Ba2CaTaO6 (space group C2/m)
functional: MS1
atomic volume: 16 Å^3/atom